Calculations on the fluorine-vacancy pair (FO–VSn) in cassiterite (SnO2) with DFT-HSE06 (remark: F_O–v_Sn can rearrange into a lower defect; shallow levels aren't counted) yield a lowest stable charge state q_min of -3 e.
Calculations on a boron-for-carbon substitution adjacent to a vanadium-for-silicon substitution in 4H-SiC (#186) with DFT-HSE06 (remark: shallow levels aren't counted) yield a maximum stable defect charge q of 0 e and a lowest stable charge state q_min of -2 e.